DFT (PBEsol) predicts that Sn₃Sb₂Se₆ (space group P3̄1m) has a volume of 27.8 Å³ per atom.
SCAN gives Cs₂GeCl₂At₂ (space group I4/mmm) a formation energy of -1.47 eV per atom.
vdW-DF2 predicts that Ag₂SnTiTe₄ (space group Fmm2) has a calculated smallest direct gap of 0.581 eV.
HSE12 predicts that Li₇Cu (space group Fmmm) has a calculated band gap of 0.00 eV.
rev-vdW-DF2 predicts that HfAuSi2 (space group P4/nmm) has a density of states within about 0.2 eV of the Fermi level of 0.403 states/eV per atom.
DFT (PBEsol) gives Ge₅Si₁₀C (space group P3m1) a volume of 19.7 Å³ per atom.
DFT (r2SCAN) gives Cu3AgPb2Te6 (space group P1) (-1.5% uniaxial strain along [001]) a longest distance from Te to its first shell of neighbours of 2.977 Å and a mean transverse strain of 0.537 %.
DFT (PBEsol) gives BaLaFeSnO₆ (space group Pc) (spin-paired calculation) a volume of 12.4 Å³ per atom.
vdW-DF-C09 predicts that IBrCl2 (space group P-1) has a lowest optical phonon at the zone centre (negative if imaginary) of 46.11 cm⁻¹.
DFT (PBEsol) gives KGaBr₆ (space group P1) a lowest optical phonon at the zone centre (negative if imaginary) of 15.66 cm⁻¹.
PBEsol+DMFT predicts that Ti₃Co₅ (space group Cmmm) has a calculated band gap of 0.00 eV.
DFT (LDA) predicts that Mg₂BeCd₂HgTe₆ (space group Pm) (remark: doubtful: it includes the strain energy of another functional's geometry) has a formation energy of -0.44 eV per atom.
HSE06+BSE predicts that C2HgN2O2 (space group Cmce) (at 1.5 GPa) has a binding energy of the lowest direct exciton of 1.483 eV and a refractive index at 589 nm with excitons of 1.964.
DFT (r2SCAN) gives Ca₃Cd (space group Cmcm) (with the lattice vectors of Ca₃Zn) a mean distance to the nearest neighbour of 3.212 Å and a mean distance from the Cd site to its 8 nearest neighbours of 3.261 Å.
DFT (PBEsol) predicts that VTa₃B₄ (space group Pmm2) has a formation energy of -0.85 eV per atom.
vdW-DF-C09 gives WMo₅N₃ (space group P3m1) (remark: doubtful: it includes the strain energy of another functional's geometry) a formation energy of -0.54 eV per atom.
DD-RSH-CAM gives Sn₃P₄ (space group P4̄3m) an onset of strong absorption (10 per μm) of 2.013 eV, a reflectance at 589 nm of 39.24 %, a refractive index at 589 nm of 4.264, an extinction coefficient at 589 nm of 0.600, a refractive index at 193 nm of 1.355 and an extinction coefficient at 193 nm of 2.568.
DFT (PBEsol) predicts that Pt₄Ni (space group I4/mmm) has a formation energy of -0.04 eV per atom.
hybrid DFT (HSE06) gives HfRuGe (space group Pnma) (-1% biaxial strain in the (100) plane) a calculated band gap of 0.00 eV.
r²SCAN+D3(BJ) predicts that LiAgAl2Se4 (space group I-4) has a hole mass (harmonic mean over directions) of 1.423 m_e.
DFT (LDA) gives C14H12CoN2O10 (space group P-1) a magnetic moment of 0.08 μB per atom.
DFT (r2SCAN) gives TiMo₃V₂N₆ (space group P3m1) a volume of 9.5 Å³ per atom.
DFT (r2SCAN) gives ordered Sn₀.₈Ge₀.₂Te (space group R3̄m) a volume of 31.1 Å³ per atom.
r²SCAN+D3(BJ) gives NbZrSe₂Te₂ (space group Cm) a volume of 26.0 Å³ per atom.
AM05 predicts that NiSi₂P₃ (space group Cm) (Cm site ordering) has a density of states within about 0.4 eV of the Fermi level of 0.305 states/eV per atom and an energy relative to the Imm2 order of 45.43 meV/atom.
DFT (PBEsol) predicts that Ta2O5 (space group I4/mmm) has a formation energy of -2.75 eV per atom. Experimentally, Ta2O5 (orthorhombic) has a formation enthalpy of -2048 kJ/mol.
rev-vdW-DF2 predicts that Hf3PtS2Se6 (space group P2/m) has a calculated band gap of 0.15 eV.
OFR2 predicts that V₂MoFe (space group Fm3̄m) has a density of states within about 0.2 eV of the Fermi level of 0.455 states/eV per atom.
DFT (r2SCAN) predicts that Ba₈InN₄ (space group R3̄m) (remark: doubtful: the average over energy may be far from the value at the Fermi level itself, and can even change the other way) has a density of states within about 0.4 eV of the Fermi level of 0.495 states/eV per atom.
LDA+U predicts that CrAlF6 (space group P4/mmm) (P4/mmm order with 67% unlike pairs) has a largest spin moment on one atom of 2.772 μB.
DFT (r2SCAN) gives MgNi₂O₃ (space group C2/m) a lattice constant a of 5.134 Å, a lattice constant b of 8.891 Å, a lattice constant c of 5.108 Å, a density of 5.735 g/cm³, a mean distance to the nearest neighbour of 2.086 Å and a β of the conventional cell of 109.6 °.
rev-vdW-DF2 predicts that VSn₃S₃Se₅ (space group Pm) has a magnetic moment of 0.05 μB per atom.